Calculated properties

crystal & symmetry & functional & result \\
\hline
AlBaSi & P6$_{3}$/mmc & r²SCAN & energy of formation -0.47 eV/atom \\
Cd2SbBr & I-42d & r2SCAN+rVV10 & mean Bader basin volume (Cd) 27.1 Å³; mean Bader basin volume (Sb) 43.0 Å³; mean Bader basin volume (Br) 39.2 Å³ \\